compound & symmetry & method & result & experimental value \\
\hline
Ag2 Mn1 Zn4 & Cmmm, No. 65 & r²SCAN & interband contribution to ε$_{2}$ at 0.5 eV 71; interband contribution to ε$_{2}$ at 0.75 eV 45; interband contribution to ε$_{2}$ at 1 eV 31; interband contribution to ε$_{2}$ at 1.25 eV 23; interband contribution to ε$_{2}$ at 1.5 eV 20; interband contribution to ε$_{2}$ at 2 eV 21 & - \\
H1 O6 Sr1 Te1 V1 & P2$_{1}$/c, No. 14 & r²SCAN & Sr-site V$_{zz}$ 4.41 ×10²¹ V/m²; EFG asymmetry parameter η at the Sr site 0.53; magnitude of C$_{Q}$(Sr) 32.5 MHz; highest Sr NQR frequency 5.29 MHz; V-site V$_{zz}$ -3.09 ×10²¹ V/m²; EFG asymmetry parameter η at the V site 0.69 & - \\
Al1 Ga1 Ni1 Pd1 & P4mm, No. 99 & r²SCAN & occupation n_3d per Ni atom 8.9; centroid of the occupied Ni 3d PDOS (E$_{F}$ = 0) -2.25 eV; occupation n_4d per Pd atom 9.3; centroid of the occupied Pd 4d PDOS (E$_{F}$ = 0) -4.00 eV; occupation n_4s per Ga atom 1.0; centroid of the occupied Ga 4s PDOS (E$_{F}$ = 0) -7.87 eV & - \\
FePd2Ag & P4/mmm & r²SCAN & avg. Bader vol. (Fe) 10.4 Å^3; avg. Bader vol. (Pd) 16.8 Å^3; avg. Bader vol. (Ag) 16.2 Å^3 & - \\
Na3Ac2PuSe6 & C2/m & r2SCAN+rVV10 & occupation n_6d per Ac atom 1.8; occupation n_5f per Ac atom 0.5; VBM-referenced center of mass of the occupied Ac 5f partial DOS -2.57 eV; occupation n_6d per Pu atom 2.0; occupation n_5f per Pu atom 5.3; VBM-referenced center of mass of the occupied Pu 5f partial DOS -0.59 eV & - \\
vesignieite (BaCu$_{3}$V$_{2}$O$_{8}$(OH)$_{2}$) & C2/m, No. 12 & r2SCAN shifted to the HSE06 gap & refractive index n along [010] at λ = 589 nm 2.01; n(589 nm) at 16° from c 2.03; refractive index at 589 nm for light polarized at 12° to a 2.08 & BaCu3V2O8(OH)2 (vésigniéite): refractive index = 2.01 (at 589 nm, least principal value) \\
AgScO2 & P63/mmc & r²SCAN & hull distance 0.0 meV per atom; E$_{coh}$ per atom 5.64 eV/atom; D$_{calc}$ 5.57 g/cm^3 & - \\
La2 Sn1 Zn1 & P2$_{1}$/m, No. 11 & r²SCAN & E$_{f}$ -0.65 eV/atom & - \\
LaIr5P2 & Immm & r²SCAN & plasma frequency 3.60 eV; r.m.s. Fermi speed 4.40 ×10⁵ m/s; product of electrical resistivity ρ and carrier mean free path λ 17.9 ×10⁻¹⁶ Ω m²; lowest plasma frequency ω$_{p}$ 2.65 eV; ω$_{p}$,max 4.49 eV; ρλ product along the best axis 12.3 ×10⁻¹⁶ Ω m² & - \\
Bi1 Pt12 Sn3 & P4/mmm, No. 123 & r²SCAN & ρλ product along the least favorable axis 59.8 ×10⁻¹⁶ Ω m² & - \\
Ag3Te2 & P4mm & r2SCAN+rVV10 & unscreened intraband plasma energy 3.44 eV; lowest of the three principal unscreened plasma energies 2.83 eV; first (lowest) plasmon energy 1.72 eV; energy width of the transparent range above the plasmon 0.00 eV; solar absorptance of an opaque sample 57 %; T$_{lum}$ (film thickness 10 nm) 55 % & - \\
Zr(C2O4)(OH)2 & C2/c & r²SCAN & bulk modulus 63 GPa & - \\